With DFT-PBEsol, we obtain for BaNi2Al9 (No. 191) an atomic volume of 18 Å^3/atom.